Calculated properties

[r2SCAN shifted to the HSE06 gap] Ce4S12Si3 [#161]: n(0) = 2.29, high-frequency dielectric constant ε∞ = 5.23, n(589 nm) = 2.36, birefringence in the long-wavelength limit = 0.018, birefringence at 589 nm = 0.026, Abbe value = 22
[DFT-r2SCAN] VO2F (vanadium dioxyfluoride) [#1]: shortest V–O bond length = 1.61 angstrom, shortest V–F bond length = 1.82 angstrom
[DFT-r2SCAN] Sr7Sn3N2 [Cmmm]: N(EF) with SOC = 0.13 per eV per atom
[DFT-r2SCAN] Ni2Sn5 [#15]: shortest Ni–Sn bond length = 2.60 angstrom
[DFT-r2SCAN] AuMg2N [#166]: V/N = 14.4 Å³/atom
[DFT-r2SCAN] pyrochlore Eu2O7Ti2: E_VBM − E_VBM(opposite spin) = 0.53 eV, opposite-spin conduction band edge above the CBM = 2.43 eV
[DFT-r2SCAN] Al2RhRu [#225]: 400–700 nm absorption cross section per volume of a sphere in water in the small-particle limit = 17 μm²/μm³, 700–1350 nm absorption cross section per volume of a sphere in water in the small-particle limit = 12 μm²/μm³
[r2SCAN+U] CaMnF4 [C2/c]: d ln μ/d ln V of the magnetic moment μ = 0.00, bulk modulus (K) = 69.9 GPa
[DFT-r2SCAN] NiPt [#12]: occupation n_3d per Ni atom = 8.7, band center ε_3d − EF of occupied Ni states = -2.12 eV, occupation n_5d per Pt atom = 9.0, band center ε_5d − EF of occupied Pt states = -3.74 eV
[r2SCAN+rVV10] SbSeBr [Pnma]: convex hull distance ΔE_hull = 10 meV atom⁻¹, E_coh per atom = 2.81 eV atom⁻¹, volumetric mass density = 5.30 g/cc, formation energy with SOC = -0.473 eV atom⁻¹; vs expt.: density = 5.57 g/cm³ (298 K, X-ray)
[DFT-r2SCAN] FeIrZn [Cmcm], 193Ir Mössbauer spectrum: δIS (Ir, rel. to Ir metal) = 0.34 mm/s
[r2SCAN+rVV10] Np2RbS8Sb [#8]: average Bader volume per Rb atom = 25.1 Å³, average Bader volume per Np atom = 18.5 Å³, average Bader volume per Sb atom = 25.7 Å³, average Bader volume per S atom = 27.2 Å³